r2SCAN meta-GGA predicts that Zr₄ZnPd₁₇Ag₂ (I4mm) has a mean density of states in a window of roughly ±0.4 eV centred on E_F of 0.340 states/eV per atom.
HSE06 hybrid DFT predicts that the (010) surface of PbSnSTe (P21/m) (4.3 Å film) has a calculated direct band gap of 1.947 eV.
HSE06 hybrid DFT predicts that Mo₃W₃Si₂ (R32) has a mean density of states in a window of roughly ±0.4 eV centred on E_F of 0.349 states/eV per atom, a Hill shear modulus of 154.5 GPa, a Hill Young's modulus E_H of 394.2 GPa, an ω_max(Γ) of the simulation cell of 342.5 cm⁻¹, a Mo₃Si–W₃Si mixing energy (Pm-3n endmembers as reference) of -6.931 meV per atom and a ν_VRH of 0.276.
DFT (PBEsol) gives the (001) surface plane of FeAs₄ (C2/m) (9.3 Å thick film) a WF of 4.83 eV.